DFT results

crystal; space group; case; method; remark; result
trigonal Mn₃Se₄Te₂; P3m1, No. 156; P(Se) defect (site 3 of 4), 1 in every 16 substituted; r2SCAN+rVV10; -; "density of states N(E) averaged over approximately EF ± 0.4 eV 0.346 states/eV per atom; spin polarisation of the electronic states near the Fermi level 62.04 %; net spin magnetisation per cell 36.36 μ_B; largest local spin magnetic moment μ_spin 3.558 μ_B"
A15 SnV₃; -; Ge(Sn) defect, 1 in every 8 substituted; DFT-LDA; doubtful: it includes the strain energy of another functional's geometry; substitutional energy -1.19 eV
cubic intermetallic V₁₅Rh; Pm3̄m, No. 221; -; r2SCAN+SOC; -; density of states N(E) averaged over approximately EF ± 0.4 eV 1.385 states/eV per atom
Ti6N; P-31m; -; r2SCAN meta-GGA; -; "theoretical density 4.630 g/cm³; mean nearest-neighbour (NN) spacing 2.079 Å; unit-cell edge length a 5.120 Å; cell length c 4.757 Å; mean shortest distance from Ti to any other atom 2.079 Å"
rhombohedral ZnCd₃S₃Te; R3m, No. 160; -; PBEsol+D3(BJ); -; hole conductivity effective mass (directional harmonic mean) 0.261 m_e
tetragonal intermetallic HfAg₄; I4/mmm, No. 139; -; PET-MAD-S 1.6 (machine-learned potential); -; V/N 18.0 Å^3/atom
tetragonal intermetallic Ru₂Al₃; I4/mmm, No. 139; Cu(Ru) defect, 1 in every 10 substituted; DFT (PBEsol); -; density of states N(E) averaged over approximately EF ± 0.4 eV 0.290 states/eV per atom
tetragonal vanadium boride (V₃B₂); P4/mbm, No. 127; Sb(V) defect (12-fold site), 1 in every 18 substituted; SevenNet-l3i5 (machine-learned potential); -; substitutional energy 2.34 eV
orthorhombic MoSTe; Pnma, No. 62; Sb(S) defect, 1 in every 8 substituted; BEEF-vdW; doubtful: it includes the strain energy of another functional's geometry; substitutional energy 2.22 eV
rhombohedral intermetallic Y₃Sc₂; R3̄m, No. 166; (112̄0)-oriented surface, thickness t = 5.1 Å; WC; doubtful: it includes the strain energy of another functional's geometry; γ_surf 1.31 J/m2
tetragonal tungsten titanium carbide (WTi₃C₄); I4/mmm, No. 139; Re(W) defect, 1 in every 4 substituted; r2SCAN meta-GGA; -; density of states N(E) averaged over approximately EF ± 0.4 eV 0.272 states/eV per atom
Zr8Zn7Cu; Fd-3m; far pair; r2SCAN meta-GGA; doubtful; defect pairing energy (negative when pairing is favourable) 0.071 eV
tetragonal intermetallic Ir₄Cu; I4/m, No. 87; -; SevenNet-l3i5 (machine-learned potential); -; bulk modulus K 299 GPa
trigonal intermetallic Mo₃IrPtAl₃; P3, No. 143; -; r2SCAN meta-GGA; -; density of states N(E) averaged over approximately EF ± 0.4 eV 0.726 states/eV per atom
monoclinic potassium lithium rhodium oxide (K₂Li₂RhO₄); C2/m, No. 12; Na(Li) defect, 25% Na doping; PBE0; -; "theoretical ε(lowest unoccupied) − ε(highest occupied) 2.435 eV; net spin magnetisation per cell 2 μ_B; largest local spin magnetic moment μ_spin 0.611 μ_B"
Ti5NbC3; C2/m; Hf substituting for Ti (site 2 of 4), 1 in 20; PET-OMat-S (machine-learned potential); -; substitutional energy 0.17 eV